First-principles data

At the transition-state theory on r2SCAN+rVV10 (no better than guessing on published processes) level, the initial uptake of tetrakis(dimethylamido)hafnium after the inhibitor trimethoxy(propyl)silane (100 Pa; a full layer wherever it stays) on amorphous MoO₃ (a proxy for native Mo oxide) versus amorphous HfO₂ at OH coverages of 4.1 and 6.7 nm⁻² respectively (precursor at 10 Pa) (remark: this method missed its lab check on sticking probabilities; first steps on ideal surfaces, not a film's selectivity; one patch of a glass that a learned potential made; the limits are for a further step that takes 1 s or no time; this approach missed its lab check on selectivity; uptake on oxidised Mo is rough) shows a lower limit of log10 of the uptake rate on oxidised Mo over that on HfO2 (150 °C) of 14.2 and a upper limit of log10 of the uptake rate on oxidised Mo over that on HfO2 (150 °C) of 26.1.